La2AuN (space group Cmcm) | DFT (r2SCAN) | shear modulus 31.6 GPa | Young's modulus 84.3 GPa | Poisson ratio 0.34 | density 9.05 g/cm³ | hydrostatic bulk modulus 84.1 GPa | universal anisotropy index 0.47
MgAl₃ (space group #194) | DFT (r2SCAN) | field gradient Vzz (Mg) 0.24 ×10²¹ V/m² | field gradient's asymmetry (Mg) 0.00 | quadrupole coupling size (Mg) 1.14 MHz | highest NQR line (Mg) 0.343 MHz | field gradient Vzz (Al) 0.17 ×10²¹ V/m² | field gradient's asymmetry (Al) 0.19